With strained cells' stresses (r²SCAN+rVV10), we obtain for InSi2SCl (P3m1) (temperature: 300, bands: hse06, carriers: electrons, doping: 19) a longitudinal elastic constant c_l (input to AMSET) of 59 GPa. With PBE, from the optical spectrum, we obtain for TiV₂C (I4/mmm, tetragonal) (wavelength: 450, thickness: 10) a plasma frequency ω_p of the free electrons of 4.46 eV. Calculations on PbMgSe₂ (Pmn2₁, orthorhombic) with rev-vdW-DF2 yield a net magnetic moment μ of 0.00 μ_B/atom. With linear response in PBEsol, we obtain for LuHf₂Nb₃In₂ (P4/mmm, tetragonal) an electron-phonon coupling constant λ of 0.76. Calculations on MgPd2Al (Fm-3m) (wavelength: 850, thickness: 10) with r²SCAN, from the optical spectrum yield a plasma frequency ω_p of the free electrons of 8.26 eV. With r²SCAN+rVV10, we obtain for I-copper tungsten sulfide a ρ_calc of 4.96 g/cm^3 and a cohesive energy E_c of 4.66 eV atom⁻¹. Calculations on CsNaH₂ (P4/nmm, tetragonal) (start: r²SCAN) with GW (G₀W₀@r²SCAN) yield a calculated band gap E_g of 5.25 eV. Calculations on Ti₆NbMo (R3̄m, rhombohedral) with DFT-r2SCAN yield a charge-current spin polarization P_j (majority spin positive) of 0.0 %, a ħω_p (minimum over directions) of 3.61 eV, a maximum plasma frequency over all directions of 3.65 eV, a product of bulk resistivity and electron mean free path of 9.9 10⁻¹⁶ Ω m², a ρ × λ (best axis) of 9.3 10⁻¹⁶ Ω m² and a resistivity times electron mean free path along the axis where the product is largest of 10.2 10⁻¹⁶ Ω m².